Within r2SCAN+U, with Eu²⁺ and U = 5 eV, TaAlEu2O6 (R-3) is found to have an electronic band gap from Hubbard-corrected r2SCAN with 4f states included of 2.02 eV.
Eu(SCN)2 (C2/c) was studied in r2SCAN+U, with Eu²⁺ and U = 5 eV, where its electronic band gap from Hubbard-corrected r2SCAN with 4f states included equals 2.94 eV.
SnHgEuS4 (Ama2) was studied in r2SCAN+U, with Eu²⁺ and U = 5 eV, where its electronic band gap from Hubbard-corrected r2SCAN with 4f states included equals 1.70 eV.
Within r2SCAN+U, with Eu²⁺ and U = 5 eV, Li2EuSiSe4 (I-42m) is found to have an electronic band gap from Hubbard-corrected r2SCAN with 4f states included of 2.20 eV.
Within r2SCAN+U, with Eu²⁺ and U = 5 eV, EuOHCl (P3m1) is found to have an electronic band gap from Hubbard-corrected r2SCAN with 4f states included of 2.50 eV.
Within r2SCAN+U, with Eu²⁺ and U = 5 eV, EuKPO4 (P21/m) is found to have an electronic band gap from Hubbard-corrected r2SCAN with 4f states included of 3.21 eV.
Within r2SCAN+U, with Eu²⁺ and U = 5 eV, AuPd5Eu2H (Pmmm) is found to have an electronic band gap from Hubbard-corrected r2SCAN with 4f states included of 0.00 eV.
HfEuO3 (Pnma) was studied in r2SCAN+U, with Eu²⁺ and U = 5 eV, where its electronic band gap from Hubbard-corrected r2SCAN with 4f states included equals 2.39 eV.
Within r2SCAN+U, with Eu³⁺ and U = 5 eV, EuBO3 (R-3c) (U: 5, valence: 3) is found to have an electronic band gap from Hubbard-corrected r2SCAN with 4f states included of 1.73 eV.
SrEuC2O6 (P3m1) was studied in r2SCAN+U, with Eu²⁺ and U = 5 eV, where its electronic band gap from Hubbard-corrected r2SCAN with 4f states included equals 2.91 eV.
Within r2SCAN+U, with Yb³⁺ and U = 5 eV, Ca2YbRuO6 (P21/c) (U: 5, valence: 3) is found to have an electronic band gap from Hubbard-corrected r2SCAN with 4f states included of 1.17 eV.
Within r2SCAN+U, with Eu²⁺ and U = 5 eV, MgEu2F6 (P-3) is found to have an electronic band gap from Hubbard-corrected r2SCAN with 4f states included of 3.63 eV.
EuGa2H8 (C2/m) was studied in r2SCAN+U, with Eu²⁺ and U = 5 eV, where its electronic band gap from Hubbard-corrected r2SCAN with 4f states included equals 2.28 eV.
Within r2SCAN+U, with Eu²⁺ and U = 5 eV, Eu2SiO4 (P21/m) is found to have an electronic band gap from Hubbard-corrected r2SCAN with 4f states included of 2.55 eV.
Within r2SCAN+U, with Eu²⁺ and U = 5 eV, EuSrSiO4 (P-3m1) is found to have an electronic band gap from Hubbard-corrected r2SCAN with 4f states included of 2.94 eV.